DFT results

PBEsol ΔSCF on HSE06 geometries predicts that a Si atom (bonded to 1 F at 1.61 Å, 2 O at 1.63 Å and 1 Si at 2.32 Å; bonded to the added F; 1.3 Å into the amorphous SiO2 from the interface) at a Si dangling bond (backed by two O and one Si) with added F (charge 0; 1.6 Å into the amorphous SiO2 from the interface) in a stack of (111)Si/SiO₂ structure (remark: atoms' shifts narrowly missed their lab check; one small model of the interface; the frozen core made Si's shifts 12% too large in test molecules; includes this model's interface dipole) has a BE(Si 2p) − mean BE(Si 2p inside defect-free Si) of 2.81 eV, a Si 2p core-level shift in the initial-state approximation, relative to the average for atoms inside the silicon in the absence of the defect of 1.46 eV and a final-state component of the Si 2p CLS (vs. defect-free Si interior average) of 1.35 eV.
HSE06 ΔSCF gives a Si atom (bonded to 3 C at 1.86 to 1.88 Å; 2.7 Å from the defect's centre; 0.9 Å into the 4H-SiC from the interface at the Si face (0001) of 4H-SiC) at interstitial H (charge 0; spin moment 1 μB; 1.2 Å into the amorphous SiO2 from the interface at the Si face (0001) of 4H-SiC) in a stack of SiO₂/4H-SiC structure with polar interfaces (remark: atoms' shifts narrowly missed their lab check; one small model of the interface; the mean of any spin-split line; the frozen core made Si's shifts 12% too large in test molecules) a ΔEB(Si 2p) relative to the mean EB inside the 4H-SiC without the defect of -0.42 eV.